Computed values

When monoclinic Mg$_2$ZrHfN$_4$ (P2/m, monoclinic) is calculated with PBEsol, the heat of formation is -1.5 eV atom⁻¹.
When rhombohedral Au$_2$In$_2$C$_3$ (R3m, rhombohedral) is calculated with AM05, the heat of formation is 1.4 eV atom⁻¹.